[HSE06] WTiSiGe3 (C2) (remark: doubtful: it includes the strain energy of another functional's geometry): E_form = -0.2 eV atom⁻¹
[HSE06] tetragonal TiMo2(110) slab (No. 139), 4.4 Å film: DOS within ~0.2 eV of E_F = 0.914 states/eV per atom
[PBEsol] CaPdCuZn (R3m), (11-20) surface, 8.5 Å film: surface energy per unit area = 1.1 J m-2
[r²SCAN] orthorhombic TaNiGe(010) slab (No. 62), 7.5 Å film: DOS within ~0.2 eV of E_F = 0.712 states/eV per atom
[PET-OMAD-S (machine-learned potential)] orthorhombic Ag3PS4 (No. 31), Ga_Ag (site 1 of 2), 1 in 12: substitution energy E_sub = 0.2 eV
[r²SCAN] rhombohedral Ni3C (No. 167): DOS within ~0.4 eV of E_F = 0.582 states/eV per atom
[HSE06] rhombohedral KYTe2(10-10) slab (No. 166), 7.7 Å film: ionization potential = 4.9 eV
[LDA] monoclinic Ga2AlBAs4(010) slab (No. 8), 7.7 Å film (remark: doubtful: it includes the strain energy of another functional's geometry): surface energy per unit area = 0.8 J m-2
[r²SCAN] hexagonal Zr2InN (No. 194), Cd_In, 1 in 8: DOS within ~0.4 eV of E_F = 0.391 states/eV per atom
[r²SCAN] Pt2NiCu5 (R3m), (11-20) surface, 6.6 Å film: surface energy per unit area = 1.9 J m-2
[HSE06] monoclinic Mg11YCu (No. 12), Li_Mg (next to 1 Cu, 9 Mg and 2 Y), 4.55% Li: DOS within ~0.4 eV of E_F = 0.382 states/eV per atom
[HSE06] tetragonal MgY2Pd3Al4 (No. 115), neutral V_Y, 40-atom cell: DOS within ~0.4 eV of E_F = 0.469 states/eV per atom
[HSE06] CaMnP2O7 (P-1), F substituting for O (site 7 of 7), 1 in 28: calculated maximum gap around the Fermi energy = 3.076 eV, calculated energy of the lowest unoccupied state relative to the highest occupied state = 1.497 eV, total spin moment m_s of the cell = 19 μ_B, maximum atom-resolved spin moment = 4.492 μ_B
[SG4] monoclinic Ba2Cu2O3(100) slab (No. 12), 19.4 Å film: conduction band minimum below the vacuum level = 1.6 eV
[PBEsol] trigonal ZrNi3Zn2 (No. 164), In_Zn (next to 8 Ni), 6.25% In: DOS within ~0.4 eV of E_F = 0.645 states/eV per atom
[HSE06] TiNb3 (P4/mmm): DOS within ~0.4 eV of E_F = 1.254 states/eV per atom